{"compound": "an As dangling bond (backed by one As, one Ga and one In) with added H near the interface of Al2O3 on As-terminated In0.5Ga0.5As(001)", "system": "0.9 Å into the In0.5Ga0.5As from interface 1, the upper As-terminated (001) face of In0.5Ga0.5As against Al2O3", "method": "TASK", "remark": "one site in one model; one charge is only metastable; a lower structure may be missing; includes a wider rearrangement of the stack; the defect moves or rebonds away from this site; the same calculation in HSE06 missed its lab check", "thermodynamic charge transition level ε(-1/-2) referenced to the In0.5Ga0.5As valence band maximum [eV]": -0.15}